DFT results

At the DFT-PBEsol level, La2IrO6 (P21/c) shows a total magnetic moment per atom of 0.00 μB/atom.

According to DFT (r2SCAN), tau-boride V2Co21B6 has a total magnetic moment per atom of 0.86 μB/atom.

At the DFT (r2SCAN) level, Y2W2O7 (No. 160) shows a total magnetic moment per atom of 0.00 μB/atom.

At the r2SCAN+rVV10 level, Rb2SbBr5 (No. 62) shows a total magnetic moment per atom of 0.00 μB/atom.

At the DFT (r2SCAN) level, Sc3InO6 (No. 148) shows a total magnetic moment per atom of 0.00 μB/atom.

At the DFT (r2SCAN) level, ordered TbSe0.5S0.5 (No. 160) (remark: 4f moments left out) shows a total magnetic moment per atom of 0.00 μB/atom.

According to DFT (r2SCAN), CePtBi (F-43m) has a total magnetic moment per atom of 0.00 μB/atom.

According to DFT (r2SCAN), InCr4S8 (No. 216) has a total magnetic moment per atom of 0.85 μB/atom.